[r²SCAN] α-quartz SiO₂ (space group No. 154), carbon-zirconium pair (C(Si)–Zr(Si)), charge 0, C1 symmetry, local vibrational mode: the 3rd highest of 5, in a phonon gap (remark: its lab check passed, but had no case like this; the structure may be metastable in r2SCAN): harmonic vibrational frequency = 981 1/cm
[r2SCAN+rVV10] clean Si(001)-(2×1) surface, gain peak (mostly the P-H stretch of PH2 bonded to Si) in the infrared difference spectrum (after less before, reacting groups only, field normal to the surface, 20 cm-1 line width) of the step PH3(g) → PH2* + H* (at the two atoms of one dimer (bare Si and bare Ge)), A_cell = 2.4 nm² (remark: the product may have lower forms): harmonic frequency = 2355 1/cm
[RPBE at r2SCAN's lattice] monoclinic HfO₂, vacancy-hydrogen pair (Vac(Hf)–Hᵢ), charge -1, at a 3-fold site of O, C1 symmetry, local vibrational mode: the 3rd highest of 3, shared by the defect's O and H (remark: its lab check passed, but had no case like this; the structure may be metastable in r2SCAN; the structure changed as it relaxed): harmonic vibrational frequency = 857 1/cm
[GGA-PBEsol] otherwise H-covered 4H-SiC(000-1) with bilayer steps, band of the umbrella of SiH3 bonded to Si (one mode per cell) at the reacting site after the step SiH4(g) → SiH3* + H* (at an atom of a step's edge and the lower terrace's nearest (bare Si and bare C); with very narrow terraces), A_cell = 2.6 nm² (remark: the product may have lower forms): harmonic frequency = 834 1/cm
[rev-vdW-DF2] β-Si3N4(0001) with 6.0 NH2 and 6.0 NH per nm², band of the scissor of NH2 bonded to Si (2 modes per cell) at the reacting site after the step N-H* + Si(nPr)Cl3 → N-Si(nPr)Cl2* + HCl, 1.5 nm² cell (remark: such values missed their lab check in r2SCAN+rVV10; the product may have lower forms): intensity-weighted mean harmonic frequency = 1482 1/cm